Q: What does DFT (r2SCAN) give for an O atom (bonded to 2 In and 1 Ga; 2.56 Å from the defect) at interstitial H (charge -1; as H on metal; nearest metals In at 1.9 Å, In at 2.0 Å, Ga at 2.6 Å, In at 2.9 Å and Ga at 3.4 Å) in amorphous In-Ga-O with In:Ga = 1:1 (remark: such values missed their lab check; a learned potential made the glass; usually not the lowest form at this charge; includes a lasting rearrangement of the glass)?
A: The quadrupole coupling C_Q of ¹⁷O is 5.59 MHz and the field-gradient asymmetry η is 0.46.

Q: What does ωB97M-V without VV10//ωB97X-D3(BJ) give for gaseous AsH2(NHMe) (name: (methylamino)arsine)?
A: The dipole moment is 1.03 D.

Task: estimate the rev-vdW-DF2 result for transfer of OH from adsorbed Mo(OH) to the Mo(321) surface, leaving a Mo adatom (remark: this method missed its lab check).
Answer: activation barrier from the adsorbed reactant 0.48 eV

Q: What does scalar-relativistic r2SCAN give for a pair of neutral Fe and Tl atoms in vacuum (lowest electronic state identified)?
A: The highest occupied orbital energy (2.4 Å apart) is -4.26 eV.

Task: estimate the r2SCAN-D4/SMD//B3LYP-D4 result for the reaction H₂O + SiH₂(OH)(PH₂) → SiH₂(OH)₂ + PH₃ in aqueous solution (in pure water, 1 M undissociated molecules, continuum solvation only) (remark: checked against only a few measurements).
Answer: Gibbs energy of reaction at 25 °C -83.2 kJ/mol

Q: What does RPBE//rev-vdW-DF2 give for the reaction N2* → 2 N* on Si-terminated CoSi2(111) precovered with 16.1 Si per nm² (A = 1.12 nm²) (remark: the surface itself rearranges; the products may have a lower form, or attract)?
A: The reverse activation barrier from the separately adsorbed products is 1.04 eV.

Q: What does DFT-LDA give for tetragonal (P42/nmc) HfO2 with La on 12.5% of the cation sites and Ta on 12.5% of the cation sites (stress-free, one quasi-random Hf24La4Ta4O64 cell) (remark: the same calculation in r2SCAN+rVV10 missed its lab check; the polar phase is strongly distorted; the tetragonal cell is distorted, and is tetragonal only on average)?
A: The energy relative to the polar Pca21 phase is -1.2 meV per formula unit.

Task: estimate the hybrid DFT (HSE06) result for V_As in cubic GaAs (charge 0, spin 1/2, about Cs symmetry, nucleus: As with 4 Ga at 2.44 to 2.48 Å, 2.48 Å from the atom with the most spin, mean of 2 alike) (remark: this charge is never the stable one).
Answer: net spin on the atom (in its Voronoi cell) 0.060 electrons, net s spin on the atom (in its PAW sphere) 0.006 electrons, net p spin on the atom (in its PAW sphere) 0.024 electrons and net d spin on the atom (in its PAW sphere) 0.002 electrons